| Compound | Space group | System | experimental value | Theory | Remark | Result |
|---|---|---|---|---|---|---|
| Nb6PtB7 | C2/c | far pair | - | HSE06 | doubtful: it includes the strain energy of another functional's geometry | defect–defect interaction energy (negative if attractive) 0.002 eV |
| monoclinic Rb11SrK4Zn8Ge8 | Cm | - | - | MS0 | doubtful | theoretical widest band gap in the vicinity of the Fermi level 0.482 eV |
| tetragonal K3OBr (100) surface | P4/mbm | 7.3 Å slab | - | HISS | - | theoretical band gap Eg 2.49 eV |
| Pd9Al2Bi | P4/mmm | Sn substituting for Bi, 1 in 4 | - | r²SCAN | - | energy of substitution -1.15 eV |
| tetragonal Mo5Pt4 (110) surface | I4/mmm | 5.9 Å slab | - | HISS | doubtful: it includes the strain energy of another functional's geometry | surface energy per unit area 2.26 J/m^2 |
| orthorhombic AgInPtO4 | Imma | Ga_In defect, 1 out of 4 | - | PBEsol | - | theoretical widest band gap in the vicinity of the Fermi level 0.601 eV; theoretical HOMO-LUMO energy gap ΔEHL 0.601 eV |
| monoclinic Co4Ni8Cu | C2/m | - | - | r²SCAN | - | net magnetic moment μ 1.03 μ_B/atom |
| Ti2MoCo | Fm-3m | - | - | MS0 | - | average DOS within approximately ±0.4 eV of the Fermi level 0.744 states/eV per atom |
| tetragonal Y2RhPd | P4/mmm | - | - | r²SCAN+rVV10 | - | average DOS within approximately ±0.4 eV of the Fermi level 0.527 states/eV per atom |
| rhombohedral Ce3Rh2 (0001) surface | R-3 | 10.6 Å slab | - | MACE-MPA-0 (machine-learned potential) | - | surface energy per unit area 0.86 J/m^2 |
| orthorhombic Ni2Si (010) surface | Pmmn | 9.4 Å slab | Ni2Si (Pnma): work function 4.94 eV | HSEsol | - | vacuum work function 5.06 eV |
| orthorhombic MgSiN2 | Pna21 | Hf_Mg defect, 1 out of 8 | - | PBEsol | - | total magnetization of the cell 1.926 μB; largest on-site spin moment 0.508 μB |
| monoclinic CaMgAuAl | C2/m | - | - | LDA | - | average DOS within approximately ±0.2 eV of the Fermi level 0.459 states/eV per atom |
| rhombohedral Rh4Co (10-11) surface | R-3m | 6.9 Å slab | - | BEEF-vdW | - | vacuum work function 4.94 eV |
| hexagonal MnWN2 | P63/mmc | Mo_W defect, 1 out of 8 | - | AM05 | - | average DOS within approximately ±0.4 eV of the Fermi level 0.436 states/eV per atom; electron spin polarization in an energy window around EF -5.80 %; total magnetization of the cell 19.51 μB; largest on-site spin moment 2.321 μB |
| LiNbO2 | P63/mmc | Co substituting for Li, 1 in 8 | - | LDA (VWN) | - | theoretical widest band gap in the vicinity of the Fermi level 0.582 eV; theoretical HOMO-LUMO energy gap ΔEHL 0.582 eV |
| cubic CaYAuGe (110) surface | F-43m | 10.1 Å slab | - | PBEsol | - | surface energy per unit area 0.86 J/m^2 |
| monoclinic NbWMo2Se8 | Cm | V_Se⁰ defect (site 2 of 8), 24-site supercell | - | r²SCAN+rVV10 | doubtful: the cells may differ in a second way, such as a distortion that only some of them made, so their differences needn't come from the stated change | largest displacement of a host atom 0.061 Å |
| hexagonal La2O3 | P-3m1 | Pb substituting for La, 1 in 18 | - | r²SCAN | - | energy of substitution 7.17 eV |
| tetragonal Y3Co2Ni (110) surface | P4/mmm | 4.7 Å slab | - | r²SCAN | - | vacuum work function 2.74 eV |
| tetragonal CaSc2Pd2 | P4/mbm | - | - | PET-MAD-S 1.6 (machine-learned potential) | - | bulk elastic modulus 66 GPa |
| MgPb4S2Se3 | R3m | (11-20) surface, 8.3 Å film | - | HISS+SOC | doubtful: the cells may differ in a second way, such as a distortion that only some of them made, so their differences needn't come from the stated change | theoretical band gap Eg 1.92 eV |
| tetragonal Mg5Ag4Cu (110) surface | P4/mmm | 9.1 Å slab | - | PBEsol | - | vacuum work function 4.03 eV |
| cubic ordered PtIn1.5Ga0.5 | Pn-3m | - | - | r²SCAN | doubtful | average DOS within approximately ±0.4 eV of the Fermi level 0.332 states/eV per atom |